First-principles data

| Crystal | System | Theory | Remark | Result |
|---|---|---|---|---|
| amorphous HfO2 with 6.7 OH groups/nm² | Si atom (bonded to 3 H and N) of intact adsorbed SiH3(NMe2), surface concentration Γ = 0.84 nm⁻² | PBEsol ΔSCF on r2SCAN+rVV10 geometries | its lab check passed, but had no case like this; one small patch, and a learned potential made the glass | binding energy Eb of the silicon 2p3/2 level with respect to the vacuum level of the surface without adsorbates (calibrated to one measured line) 105.82 eV |
| SiO2 (amorphous, Si-CH3 coverage 4.1 nm⁻²) | surface Si atom (bonded to 4 O; 3.1 Å below the adsorbate-free surface's top heavy atom) beside reacted Hf(OiPr)4 (split into C9H21HfO3 (on O) and C3H7O (on Si)), surface concentration Γ = 0.34 nm⁻² | HSE06 ΔSCF on r2SCAN+rVV10 geometries | its lab check passed, but had no case like this; one small patch, and a learned potential made the glass; other products may be lower | binding energy Eb of the silicon 2p3/2 level with respect to the vacuum level of the surface without adsorbates (calibrated to one measured line) 108.17 eV; EB(Si 2p3/2) − EB(substrate Si 2p3/2) 0.06 eV |
| clean 4H-SiC (11-20) | surface Si atom (bonded to 3 C, and to C of the adsorbate; 0.1 Å below the adsorbate-free surface's top heavy atom) beside intact adsorbed acetylacetone (enol), surface concentration Γ = 0.93 nm⁻² | r2SCAN ΔSCF on r2SCAN+rVV10 geometries | at best metastable, as a reacted form is lower | binding energy Eb of the silicon 2p3/2 level with respect to the vacuum level of the surface without adsorbates (calibrated to one measured line) 105.15 eV; EB(Si 2p3/2) − EB(substrate Si 2p3/2) -0.39 eV; Si 2p3/2 XPS shift due to initial-state effects, measured from the substrate's own peak -0.52 eV; relaxation contribution to the Si 2p3/2 chemical shift with respect to the substrate peak 0.13 eV |
| pristine NiSi(010) in the Pnma setting with b as the smallest lattice parameter | surface Si atom (bonded to 4 Ni and Si, and to Co of the adsorbate; 0.1 Å above the adsorbate-free surface's top heavy atom; one of 2 alike) beside intact adsorbed CoCp2, surface concentration Γ = 0.89 nm⁻² | RPBE ΔSCF on r2SCAN+rVV10 geometries | its lab check passed, but had no case like this; the thin slab distorts; the surface is metastable, as it has a lower form; partly dissociated, with a bond stretched by over 18%; a bond of the surface opens | Si 2p3/2 binding energy (referenced to the Fermi level, calibrated to one measured line) 99.18 eV; EB(Si 2p3/2) − EB(substrate Si 2p3/2) -0.49 eV |